compound & case & theory & lowest Hirshfeld spin population on one amido ligand & highest Hirshfeld spin population on one amido ligand \\
\hline
gaseous GeF2(NH2)2⁺ & doublet, cation of: diaminodifluorogermane & ωB97X-D3(BJ) & 0.04 & 0.92 \\
gaseous SnCl2(NH2)2⁺ & doublet, cation of: diamidodichlorotin & ωB97X-D3(BJ) & 0.00 & 0.95 \\